Calculated properties

Compound	System	Functional	Remark	Ead (negative values indicate attraction to the surface) [eV]
TaBr5 adsorbed on hydroxylated α-Al2O3(0001), with 15.3 bridging OH per nm²	coverage 0.73 per nm², intact	HSE06-D3//r2SCAN+rVV10	not checked against measurements; at best metastable, as a reacted form is lower in r2SCAN+rVV10; a bond of the surface opens	-1.57